DFT results

crystal  system  method  remark  diffusion barrier for 10 Å of travel starting at the global-minimum site [eV]
interstitially incorporated Ir in amorphous Ta3N5  charge state +1, averaged over cells  DD-PBE0 on r²SCAN geometries  not checked against measurements; a learned potential made the glass; a lower path may be missing  2.48
an extra Rh atom in densified amorphous SiO2  charge 0, mean over cells  r²SCAN+rVV10 on r²SCAN geometries  not checked against measurements; the glass is a bond-switching model  1.10
interstitial calcium impurity in amorphous hydrogenated silicon-rich nitride (SiN:H, 13% H)  charge state 0, averaged over cells  DD-PBE0 on r²SCAN geometries  not checked against measurements; the glass is a bond-switching model; a lower path may be missing  2.51
interstitially incorporated Mg in amorphous SrTiO3  charge state +2, averaged over cells  PBEsol on r²SCAN geometries  not checked against measurements; a learned potential made the glass  1.99
an extra Mn atom in organosilicate glass (SiCOH) with CH2 as a quarter of its bridges  charge +1, mean over cells  PBEsol on r²SCAN geometries  not checked against measurements; the glass is a bond-switching model; an electronic state is unsure; a lower path may be missing  0.79
interstitially incorporated Mg in amorphous La2Si2O7  charge state +2, averaged over cells  DD-PBE0 on r²SCAN geometries  not checked against measurements; a learned potential made the glass; a lower path may be missing; the glass settles at the lowest site, which raises the barrier  3.04
interstitially incorporated Ti in amorphous Al2O3  charge state 0, averaged over cells  HSE06 on r²SCAN geometries  not checked against measurements; a learned potential made the glass; a lower path may be missing; charge or spin leaves the guest in some cells  2.95
interstitial Ge atom in hydrogenated amorphous carbon (a-C:H) containing 36 at.% H  charge state 0, averaged over cells  DD-PBE0 on r²SCAN geometries  not checked against measurements; the glass is a bond-switching model; an electronic state is unsure; charge or spin leaves the guest in some cells; a lower path may be missing; the glass settles at the lowest site, which raises the barrier  2.80